Q: What does r2SCAN ΔSCF give for a selenium substitutional on sulfur complexed with a hydrogen interstitial defect in 2H-MoS2 (2H polytype, at the measured lattice, charge +1, atom: S with 1 H at 1.37 Å and 3 Mo at 2.37 Å, 1.4 Å from the defect) (remark: such values missed their lab check, which had only other elements)?
A: The core-level S 2p binding-energy shift (relative to the perfect crystal) is 2.15 eV, the initial-state part of the S 2p shift (relative to the perfect crystal) is 1.87 eV and the final-state (screening) part of the S 2p shift (relative to the perfect crystal) is 0.28 eV.

Task: estimate the PBEsol ΔSCF on HSE06+D3(BJ) geometries result for an S atom (bonded to 3 Mo at 2.35 to 2.36 Å; 1.0 Å from the defect's centre; 1.8 Å into the monolayer MoS2 from the interface) at an S vacancy (charge +1; spin moment 1 μB; 1.5 Å into the monolayer MoS2 from the interface) in a stack of amorphous SiO2 on monolayer MoS2 (remark: atoms' shifts narrowly missed their lab check; one small model of the interface; the mean of any spin-split line; includes a wider rearrangement of the stack; atoms move off their sites).
Answer: core-level S 2p binding-energy shift (relative to the same atom without the defect) 0.14 eV